Simulation summary

| crystal | symmetry | theory | result |
|---|---|---|---|
| Mg2AlC | R-3m, #166 | DFT (r2SCAN) | square root of the Fermi-surface average of v_F² 8.48 10⁵ m/s; ωp (E ∥ a) 5.05 eV; b-axis plasma energy ħω_p 5.05 eV; plasma frequency along the c axis 3.12 eV |
| Li2Ti3Sb3 | P63/mcm, #193 | DFT (r2SCAN) | square root of the Fermi-surface average of v_F² 1.10 10⁵ m/s; ωp (E ∥ a) 0.98 eV; b-axis plasma energy ħω_p 0.98 eV; plasma frequency along the c axis 0.71 eV |
| BaScSb2 | P21/c, #14 | DFT (r2SCAN) | square root of the Fermi-surface average of v_F² 5.02 10⁵ m/s; ωp (E ∥ a) 0.62 eV; b-axis plasma energy ħω_p 1.24 eV; plasma frequency along the c axis 3.22 eV; ratio of the largest to the intermediate plasma frequency (r2SCAN) 2.6 |
| Zr5Bi3S | P63/mcm, #193 | DFT (r2SCAN) | square root of the Fermi-surface average of v_F² 3.81 10⁵ m/s; ωp (E ∥ a) 2.26 eV; b-axis plasma energy ħω_p 2.26 eV; plasma frequency along the c axis 3.53 eV |
| Nb3SiO6F6 | Im-3m, #229 | DFT (r2SCAN) | square root of the Fermi-surface average of v_F² 4.06 10⁵ m/s; ωp (E ∥ a) 2.69 eV; b-axis plasma energy ħω_p 2.69 eV; plasma frequency along the c axis 2.69 eV |
| ReIr | Pmma, #51 | DFT (r2SCAN) | square root of the Fermi-surface average of v_F² 6.60 10⁵ m/s; ωp (E ∥ a) 6.43 eV; b-axis plasma energy ħω_p 6.73 eV; plasma frequency along the c axis 4.58 eV |
| YGa2 | P6/mmm, #191 | DFT (r2SCAN) | square root of the Fermi-surface average of v_F² 7.03 10⁵ m/s; ωp (E ∥ a) 5.05 eV; b-axis plasma energy ħω_p 5.05 eV; plasma frequency along the c axis 4.18 eV |
| CuAg2Zn3 | P-3m1, #164 | DFT (r2SCAN) | square root of the Fermi-surface average of v_F² 13.51 10⁵ m/s |
| Au4Zn3Al | R-3m, #166 | DFT (r2SCAN) | square root of the Fermi-surface average of v_F² 15.32 10⁵ m/s; ωp (E ∥ a) 9.04 eV; b-axis plasma energy ħω_p 9.04 eV; plasma frequency along the c axis 8.84 eV |
| Cu2Zn3Ga | P-3m1, #164 | DFT (r2SCAN) | square root of the Fermi-surface average of v_F² 12.02 10⁵ m/s; ωp (E ∥ a) 7.86 eV; b-axis plasma energy ħω_p 7.86 eV; plasma frequency along the c axis 7.72 eV |
| ScHfTi | P-6m2 | DFT (r2SCAN) | square root of the Fermi-surface average of v_F² 2.46 10⁵ m/s; ωp (E ∥ a) 2.27 eV; b-axis plasma energy ħω_p 2.27 eV; plasma frequency along the c axis 3.31 eV |
| KBaNb2O5F | P4/mmm, #123 | DFT (r2SCAN) | square root of the Fermi-surface average of v_F² 6.51 10⁵ m/s; ωp (E ∥ a) 4.76 eV; b-axis plasma energy ħω_p 4.76 eV; plasma frequency along the c axis 0.89 eV |